First-principles data

With r2SCAN+rVV10 with HSE06 band edges, we obtain for R-3c Ga2O3(10-11) on R-3c MgCO3(10-14) a band offset VBM(Ga2O3) − VBM(MgCO3) of 0.180 eV and a band offset CBM(Ga2O3) − CBM(MgCO3) of -2.34 eV.
With r2SCAN+rVV10 with HSE06 band edges, we obtain for the GeS(100)/LuPO4(100) interface a band offset VBM(GeS) − VBM(LuPO4) of 3.82 eV and a band offset CBM(GeS) − CBM(LuPO4) of -2.78 eV.
Calculations on the rhombohedral GeTe(11-20)/Ba2ZrO4(001) interface with r2SCAN+rVV10 with HSE06 band edges yield a band offset VBM(GeTe) − VBM(Ba2ZrO4) of 1.80 eV and a band offset CBM(GeTe) − CBM(Ba2ZrO4) of -2.11 eV.
Calculations on the Na2PtO2(001)/SnS2(0001) interface with r2SCAN+rVV10 with HSE06 band edges yield a band offset VBM(Na2PtO2) − VBM(SnS2) of 1.26 eV and a band offset CBM(Na2PtO2) − CBM(SnS2) of 2.17 eV.
Calculations on the SnO2(100)/CsPbCl3(110) interface with r2SCAN+rVV10 with HSE06 band edges yield a band offset VBM(SnO2) − VBM(CsPbCl3) of -2.72 eV and a band offset CBM(SnO2) − CBM(CsPbCl3) of -1.42 eV.
Calculations on the cubic ZnS(110)/Rb2HgO2(001) interface, lattice match 2 with r2SCAN+rVV10 with HSE06 band edges yield a band offset VBM(ZnS) − VBM(Rb2HgO2) of -2.68 eV and a band offset CBM(ZnS) − CBM(Rb2HgO2) of -2.67 eV.
Calculations on the NaCl(100)/BaTe3(001) interface with r2SCAN+rVV10 with HSE06 band edges yield a band offset VBM(NaCl) − VBM(BaTe3) of -1.50 eV and a band offset CBM(NaCl) − CBM(BaTe3) of 3.80 eV.
With r2SCAN+rVV10 with HSE06 band edges, we obtain for the CoSb3(110)/Ga4GeO8(001) interface a band offset VBM(CoSb3) − VBM(Ga4GeO8) of 3.72 eV and a band offset CBM(CoSb3) − CBM(Ga4GeO8) of 0.264 eV.
Calculations on Fm-3m MgSe(100) on I41/amd TiO2(112) with r2SCAN+rVV10 with HSE06 band edges yield a band offset VBM(MgSe) − VBM(TiO2) of 2.44 eV and a band offset CBM(MgSe) − CBM(TiO2) of 1.38 eV.
With r2SCAN+rVV10 with HSE06 band edges, we obtain for the MgO(100)/MoO3(100) interface a band offset VBM(MgO) − VBM(MoO3) of 1.91 eV and a band offset CBM(MgO) − CBM(MoO3) of 5.40 eV.
With r2SCAN+rVV10 with HSE06 band edges, we obtain for the AlInN2(100) [wurtzite (11-20)]/Lu2WO6(100) interface a band offset VBM(AlInN2) − VBM(Lu2WO6) of 2.38 eV and a band offset CBM(AlInN2) − CBM(Lu2WO6) of 0.153 eV.
Calculations on the BaMg2Sb2(0001)/Sm2O2Te(102) interface with r2SCAN+rVV10 with HSE06 band edges (remark: 4f levels left out) yield a band offset VBM(BaMg2Sb2) − VBM(Sm2O2Te) of 0.734 eV and a band offset CBM(BaMg2Sb2) − CBM(Sm2O2Te) of -0.125 eV.
With r2SCAN+rVV10 with HSE06 band edges, we obtain for the Ge(100)/Hg2GeSe4(001) interface a band offset VBM(Ge) − VBM(Hg2GeSe4) of 0.714 eV and a band offset CBM(Ge) − CBM(Hg2GeSe4) of 0.264 eV.
With r2SCAN+rVV10 with HSE06 band edges, we obtain for the NaCl(100)/SrP(10-10) interface a band offset VBM(NaCl) − VBM(SrP) of -5.12 eV and a band offset CBM(NaCl) − CBM(SrP) of 0.425 eV.
With r2SCAN+rVV10 with HSE06 band edges, we obtain for the Ca2V2O7(100)/CdP2(010) interface a band offset VBM(Ca2V2O7) − VBM(CdP2) of -3.68 eV and a band offset CBM(Ca2V2O7) − CBM(CdP2) of -1.29 eV.
Calculations on the Ar(111)/hexagonal GaN(0001)A interface, lattice match 2 with r2SCAN+rVV10 with HSE06 band edges yield a band offset VBM(Ar) − VBM(GaN) of -4.00 eV and a band offset CBM(Ar) − CBM(GaN) of 3.21 eV.